With r2SCAN, we obtain for a neutral Te-on-Mo antisite (site 1 of 2) in BaMo6Te6 (space group P-6) (26-atom cell, from the pure elements) a ΔE_f of 2.7 eV.
Calculations on gallium substituting for gold (Ga_{Au}) (14-fold site) in tetragonal Ca3ScAu4 (space group P4/mmm, no. 123) (substitution level 1/16) with HSE06 (remark: doubtful) yield a mean density of states in a window of roughly ±0.4 eV centred on E_F of 0.476 states/eV per atom.
With PBEsol, we obtain for Pb substituting for Al in Mo3Co3Al2 (space group R32) (1 in 8) a mean density of states in a window of roughly ±0.4 eV centred on E_F of 0.920 states/eV per atom.
With HSE06+D3, we obtain for an ultrathin sheet of monoclinic Sb2SeTe2 (space group C2/m, no. 12) (2-layer) a conduction band minimum below the vacuum level of 4.4 eV.
Calculations on iridium substituting for aluminum (Ir_{Al}) (site 3 of 3) in hexagonal WAl5 (space group P6322, no. 182) (substitution level 1/30) with r²SCAN+SOC yield a mean density of states in a window of roughly ±0.4 eV centred on E_F of 0.264 states/eV per atom.
Calculations on neutral molybdenum on the tantalum site (Mo_{Ta}) (site 2 of 4) in monoclinic Ta7Mo (space group P2/m, no. 10) (32-site supercell) with HSE12s yield a mean density of states in a window of roughly ±0.4 eV centred on E_F of 0.966 states/eV per atom.
With optPBE-vdW, we obtain for trigonal Mg3Y3Ag2Zn (space group P31m, no. 157) a mean density of states in a window of roughly ±0.4 eV centred on E_F of 0.798 states/eV per atom.
Calculations on the (10-11) facet of rhombohedral Ba4Zn2In (space group R-3m, no. 166) (t_film = 4.9 Å) with vdW-DF (remark: doubtful: it includes the strain energy of another functional's geometry) yield a specific surface energy of 0.6 J m⁻².
Calculations on lead substituting for bismuth (Pb_{Bi}) in trigonal Y3Sc3RuBi2 (space group P31m, no. 157) (substitution level 1/6) with r2SCAN yield a lattice constant a of 7.949 angstrom, a unit-cell edge length c of 4.218 angstrom, a mean distance between the dopant and its 9 nearest neighbours of 3.192 angstrom and an atomic volume change ΔΩ/Ω_0 of -0.103 %.
With HSE06, we obtain for the (100) facet of orthorhombic HfPd2Cu (space group Pmmn, no. 59) (t_film = 6.8 Å) (remark: doubtful: it includes the strain energy of another functional's geometry) a specific surface energy of 1.6 J m⁻².
Calculations on a neutral nitrogen vacancy defect (v_{N}) (site 5 of 6) in trigonal Zr2TiNb3N6 (space group P3m1, no. 156) (48-atom supercell, referenced to the pure elements) with PBEsol yield a ΔE_f of 2.9 eV.
Calculations on aluminum substituting for gallium (Al_{Ga}) in tetragonal Ta2MoGa (space group P4/mmm, no. 123) (substitution level 1/8) with rev-vdW-DF2 yield a mean density of states in a window of roughly ±0.4 eV centred on E_F of 0.593 states/eV per atom.
Calculations on the neutral gold self-interstitial (Au_{i}) in orthorhombic Sr2Au3Bi (space group Fmmm, no. 69) (36-atom supercell, referenced to the pure elements) with SevenNet-0 (machine-learned potential) yield a ΔE_f of 0.6 eV.
Calculations on orthorhombic Ti5Ga2Sn (space group Fmmm, no. 69) with AM05 yield a mean density of states in a window of roughly ±0.4 eV centred on E_F of 1.274 states/eV per atom.
With r²SCAN+rVV10, we obtain for a neutral W-on-Mo antisite (site 1 of 2) in a sheet of W3Mo2S10 (30-atom cell) a conduction band minimum below the vacuum level of 4.1 eV.
With r²SCAN+rVV10, we obtain for Ba2CuAsO (space group P21/m) an E_f of -1.6 eV atom⁻¹.